{"formula": "scandium-doped wurtzite GaN (41.7% of cation sites)", "case": "(0001) film at -1% biaxial strain, one quasi-random Ga28Sc20N48 cell, single domain", "xc": "r2SCAN", "remark": "not checked against measurements", "C11 [GPa]": 280, "C12 [GPa]": 144, "C13 [GPa]": 128, "C33 [GPa]": 231, "C44 [GPa]": 71}